Computed values

| Crystal | Case | Method | Remark | Result |
|---|---|---|---|---|
| amorphous HfO2 with an amorphous La2O3 overlayer | O atom (bonded to 3 Hf at 2.04 to 2.21 Å; 5.4 Å into the amorphous HfO2 from the interface) in a stack | r2SCAN ΔSCF on HSE06 geometries | atoms' shifts narrowly missed their lab check; one small model of the interface; includes this model's interface dipole | ΔBE(O 1s) vs. the amorphous La2O3 interior mean 1.08 eV |
| Rh_2/α-Al2O3(0001) (fluorinated surface, 15.3 bridging F nm⁻²) | no chemical reaction with the support | DFT-PBEsol | the same calculation in r2SCAN+rVV10 missed its lab check; the flat form isn't level | energy of the heaped or upright form less the flat-lying form -0.05 eV |
| antiparallel bilayer PtSe2 with AbC AcB stacking | ε_biaxial = +2%, registry given bottom first, anions in caps | HSE06 on r2SCAN+rVV10 geometries | not checked against measurements | average electrostatic potential at the top-layer atoms relative to the bottom-layer atoms 81.0 mV |
| uncovered (0001) face of ruthenium | C atom (bonded to 3 H and Si; one of 3 alike) of intact adsorbed SiMe3(NMe2), θ = 0.99 nm⁻² | r2SCAN ΔSCF on r2SCAN+rVV10 geometries | not checked against measurements | C 1s core-level shift in the initial-state approximation, referenced to C bonded to 3 H and Si in gaseous Me3SiNMe2 and vacuum-aligned by adding the adsorbate-free surface's work function 1.90 eV |
| AbA BcB CaC van der Waals homostructure of 3 MoS2 layers | registry given bottom first, anions in caps, symmetric dual-gate FET doping, electronic T = 300 K, frozen ions | r2SCAN+rVV10 | not checked against measurements; rough if the carriers fill a light pocket | Fermi level (VBM set to zero) when doped with 3×10¹³ holes per square centimetre -84 meV; Fermi level (VBM set to zero) when doped with 1×10¹³ holes per square centimetre -17 meV; Fermi level (VBM set to zero) when doped with 0.3×10¹³ holes per square centimetre 25 meV; Fermi energy minus conduction-band-edge energy for a 2D electron concentration of 0.3×10¹³ cm⁻² -40 meV; Fermi energy minus conduction-band-edge energy for a 2D electron concentration of 1×10¹³ cm⁻² -10 meV; Fermi energy minus conduction-band-edge energy for a 2D electron concentration of 3×10¹³ cm⁻² 25 meV |
| Mo in place of one N atom 2.1 Å below the TiN(100) surface | - | rev-vdW-DF2 | this method missed its lab check on pure metals; metastable, as a structure with a displaced host atom lies over 1 eV lower | substitution energy (Mo taken from solid Mo, N returned to gaseous NH3 minus 3/2 H2) 10.29 eV; impurity segregation energy, E(this site) − E(same site type 4.3 Å deep) 0.27 eV |
| gaseous NiBr(NH2) | name: amidobromonickel | ωB97X-D3(BJ) | - | Ni-Br internuclear distance 2.250 Å; Ni-N internuclear distance 1.775 Å; angle Br-Ni-N 180 ° |
| CN(ads) on Ir(211) | A = 1.09 nm² | r2SCAN+rVV10//rev-vdW-DF2 | the surface itself rearranges | adlayer formation energy per adsorbate at 14.6 nm⁻², from CH4(g), NH3(g) and H2(g) 3.28 eV |